With DFT (PBEsol), we obtain for a neutral germanium vacancy (VGe) (site 3 of 5) in monoclinic SiGe5N8 (Pm, monoclinic) (28 atoms/cell) a total magnetization of the cell of 4 Bohr magnetons and a highest spin magnetic moment among all atomic sites of 0.781 Bohr magnetons.